Compound  System  Theory  Ge–N distance (center to ligand) [Å]  Angle N-Ge-N [deg]
gaseous Ge(NMe2)3⁺  singlet, cation of: tris(dimethylamido)germanium  ωB97X-D3(BJ)  1.753  120